crystal; system; functional; remark; result
Cu(110) (clean surface); "HfCl4 adsorbed on a full inhibitor layer of (dimethylamino)trimethylsilane (bound by SiMe3(NMe2) → SiC5H14N* + ½ H2; 1.9 per nm²), less one molecule per cell,, 1.08 nm² surface unit cell, gas-phase pressure of 10 Pa"; transition-state theory on r2SCAN+rVV10; "not checked against measurements; the inhibitors move aside, over an unknown barrier; with estimated vibrations"; log10 of the equilibrium site occupancy (fraction of sites) by the intact molecule at 250 °C, neglecting reactions 0.0
amorphous-like RuO2 layer on Ru(0001) with 3.8 surface OH per nm² (modelling Ru's native oxide); "MoCl5 adsorbed on a full inhibitor layer of aniline (bound by aniline + OH* → C6H6N* + H2O; 3.8 per nm²), 1.57 nm² surface unit cell, gas-phase pressure of 10 Pa"; transition-state theory on optB88-vdW//r2SCAN+rVV10; "not checked against measurements; its electronic state is in doubt; one patch of a glass that a learned potential made; the adsorbed precursor is ionized, so this holds only at about one per cell; with estimated vibrations"; log10 of the equilibrium site occupancy (fraction of sites) by the intact molecule at 400 °C, neglecting reactions -5.5